Simulation summary

According to ωB97M-V//r2SCAN+rVV10, the reaction O-H* + HfCp2Cl2 → O-Hf(C5H5)Cl2* + CpH (HfCp2Cl2 = dichlorobis(cyclopentadienyl)hafnium) at a full inhibitor layer of bis(dimethylamino)dimethylsilane (bound by SiMe2(NMe2)2 + H* → SiC4H12N* + C2H7N; 2.1 per nm²), less one molecule per cell, on non-crystalline SiO2 with 4.1 surface OH groups per square nanometer (1.45 nm² cell) (remark: not checked against measurements; one patch of a glass that a learned potential made; the reference layer relaxed to a lower form; the slab has a lower form) has a TS energy relative to separated reactants of 0.61 eV, an activation energy from the adsorbed state of 1.59 eV, a transition-state energy difference between the inhibited and uninhibited surfaces (inhibited − uninhibited, each at its best site) of 0.42 eV, an adsorbed-product state energy with respect to the isolated reactants of -0.97 eV and a reaction energy between isolated reactants and isolated products of -0.49 eV.

According to rev-vdW-DF2//r2SCAN+rVV10, the reaction MoCl5 → MoCl4* + Cl* at a full inhibitor layer of trichloro(propyl)silane (bound by Si(nPr)Cl3 → SiC3H7* + 3 Cl*; 1.3 per nm²), less one molecule per cell, on clean tungsten (110) surface (1.48 nm² cell) (remark: not checked against measurements; its electronic state is in doubt; the inhibitors move aside, over an unknown barrier) has a TS energy relative to separated reactants of -6.41 eV and a transition-state energy difference between the inhibited and uninhibited surfaces (inhibited − uninhibited, each at its best site) of -0.27 eV.

At the r2SCAN+rVV10 level, the reaction [C6H7N]* + MoO2Cl2 → [C6H7N]·MoO2Cl2 at a full inhibitor layer of aniline (bound by aniline → aniline*; 0.9 per nm²) on amorphous Al2O3 surface with 7.2 F atoms per nm² (1.11 nm² cell) (remark: not checked against measurements; one patch of a glass that a learned potential made; the slab has a lower form) shows a TS energy relative to separated reactants of 0.43 eV, an activation energy from the adsorbed state of 1.45 eV, an adsorbed-product state energy with respect to the isolated reactants of 0.42 eV and a reaction energy between isolated reactants and isolated products of 1.42 eV.

At the optB88-vdW//r2SCAN+rVV10 level, the reaction N-H* + MoCl5 → N-MoCl4* + HCl at a full inhibitor layer of 1,2,4-triazole (bound by triazole + NH2* → C2H2N3* + NH3; 3.4 per nm²), less one molecule per cell, on NH2/NH-terminated amorphous Si3N4 (4.3 NH2/nm², 4.3 NH/nm²) (1.16 nm² cell) (remark: not checked against measurements; an unconfirmed saddle; its edge-sharing tetrahedra may be unusually reactive; one patch of a glass that a learned potential made; the slab has a lower form) shows a TS energy relative to separated reactants of -0.19 eV, an activation energy from the adsorbed state of 1.47 eV and a transition-state energy difference between the inhibited and uninhibited surfaces (inhibited − uninhibited, each at its best site) of 0.83 eV.

At the r2SCAN+rVV10 level, the reaction [C2H3O2]* + Ru(cymene)(chd) → [C2H3O2]Ru(cymene)* + chd (Ru(cymene)(chd) = (1,3-cyclohexadiene)(p-cymene)ruthenium) at a full inhibitor layer of acetic acid (bound by AcOH → C2H3O2* + ½ H2; 7.6 per nm²), less one molecule per cell, on clean ruthenium (0001) surface (1.57 nm² cell) (remark: not checked against measurements; a spectator ligand has slipped on or left its metal; an unconfirmed saddle) shows a TS energy relative to separated reactants of 2.17 eV and an activation energy from the adsorbed state of 2.75 eV.

At the optB88-vdW//r2SCAN+rVV10 level, the reaction MoCl5 → MoCl4* + Cl* at a full inhibitor layer of acetylacetone (enol) (bound by Hacac + OH* → C5H7O2* + H2O; 3.3 per nm²), less one molecule per cell, on non-crystalline HfO2 with 6.7 surface OH groups per square nanometer (1.19 nm² cell) (remark: not checked against measurements; one patch of a glass that a learned potential made; the top may be a constrained point on the way into the layer) shows a TS energy relative to separated reactants of -0.32 eV and a transition-state energy difference between the inhibited and uninhibited surfaces (inhibited − uninhibited, each at its best site) of 2.04 eV.